Simulation summary

Calculations on cubic strontium titanium trioxide (No. 221) (-3% [111] uniaxial strain) with GGA-PBE yield a direction-averaged hole mass mh (harmonic mean) of 1.186 mₑ, a strain energy Es of 9.933 meV/atom and a uniaxial stress (+ tensile, − compressive) of -8.547 GPa.
Calculations on SnHfPb2O6 (No. 123) with GGA-PBEsol (remark: doubtful) yield a direction-averaged hole mass mh (harmonic mean) of 1.633 mₑ.